Within SevenNet-0 (machine-learned potential), Ba2BiSbS6 [C2/m] (+4.5% uniaxial strain along [100], other dimensions held) is found to have an energy difference ΔE with respect to the unstrained lattice of 11.76 meV/atom and a uniaxial tensile stress (negative in compression) of 2.891 GPa.
ordered AlP0.5As0.5 [Cm] (under biaxial strain of +1.6% in the (001) plane) was studied in GFN1-xTB (tight binding), where its energy difference ΔE with respect to the unstrained lattice equals 4.661 meV/atom and its ⟨σ∥⟩ (tension positive) equals 2.107 GPa.
Fe4CoPt3 [I4/mmm] (+2.4% biaxial strain in the (001) plane, other dimensions held) was studied in PET-OMat-S (machine-learned potential), where its energy difference ΔE with respect to the unstrained lattice equals 17.24 meV/atom and its ⟨σ∥⟩ (tension positive) equals 8.524 GPa.
CaCdF4 [R-3m] (under biaxial strain of +2.25% in the (10-10) plane, other dimensions fixed) was studied in LDA, where its energy difference ΔE with respect to the unstrained lattice equals 10.18 meV/atom and its ⟨σ∥⟩ (tension positive) equals 5.561 GPa.
NiCu3 [Cmmm] (under biaxial strain of +2.4% in the (100) plane) was studied in EAM (force field), where its energy difference ΔE with respect to the unstrained lattice equals 10.85 meV/atom and its ⟨σ∥⟩ (tension positive) equals 6.162 GPa.
Within GGA-PBEsol, ordered Ba0.5Sr0.5TiO3 [I4mm] (+4.5% axial strain along [100] at fixed cross-section) is found to have an energy difference ΔE with respect to the unstrained lattice of 22.97 meV/atom and a uniaxial tensile stress (negative in compression) of 13.14 GPa.
Within MACE-MPA-0 (machine-learned potential), Mn2Cu3 [C2/m] (under biaxial strain of +3% in the (001) plane, other dimensions fixed) is found to have an energy difference ΔE with respect to the unstrained lattice of 16.54 meV/atom and a ⟨σ∥⟩ (tension positive) of 6.346 GPa.
Within EAM (force field), Fe2PtNi5 [P4/mmm] (+1% axial strain along [001] at fixed cross-section) is found to have an energy difference ΔE with respect to the unstrained lattice of 0.713 meV/atom and a uniaxial tensile stress (negative in compression) of 2.015 GPa.
HfTiO4 [I-4m2] (+2.25% shear strain between [110] and [001]) was studied in GGA-PBE (remark: doubtful: the cells may differ in a second way, such as a distortion that only some of them made, so their differences needn't come from the stated change), where its energy difference ΔE with respect to the unstrained lattice equals -0.582 meV/atom and its shear stress equals 1.111 GPa.
Within CHGNet 0.3.0 (machine-learned potential), RbNbF3 [Pm-3m] (ε_[110] = -1.2%, uniaxial) is found to have an energy difference ΔE with respect to the unstrained lattice of 0.257 meV/atom and a uniaxial tensile stress (negative in compression) of -0.404 GPa.
MnNi3 [Pm-3m] (under biaxial strain of +1.6% in the (110) plane) was studied in LAK (remark: doubtful: it includes the strain energy of another functional's geometry), where its energy difference ΔE with respect to the unstrained lattice equals -34.01 meV/atom.
Within PET-OMAD-S (machine-learned potential), Ru5Rh [Pmm2] (+3% uniaxial strain along [100]) is found to have an energy difference ΔE with respect to the unstrained lattice of 16.36 meV/atom and a uniaxial tensile stress (negative in compression) of 12.73 GPa.